Calculated properties

When N2/c-TaN(100), clean surface, distorted (adsorbed as the whole molecule, 0.65 per square nanometre) is calculated with RPBE (remark: the thin slab distorts; the surface is metastable, as it has a lower form), the shortest N(adsorbate)-Ta(surface) bond length is 2.03 Å.